First-principles data

According to PBE, InGaAlP3 (P3m1, #156) (remark: doubtful) has a mean electronic relative permittivity of 10.08 and a long-wavelength refractive index (mean over directions) of 3.174.
In experiments on Rh (Fm-3m), the C44 is 184 GPa (fcc, 300 K). At the LDA level, Rh shows an elastic constant C44 of 226.4 GPa.
According to GW (G0W0 from PBE), cubic perovskite RbPbBr3 has a calculated band gap of 2.78 eV.
According to PBE+U, MgY2VO6 (P21/c, #14) has a lattice constant a of 5.291 Å, a lattice constant b of 5.622 Å, a lattice constant c of 9.319 Å and a β of the conventional cell of 124.1 °.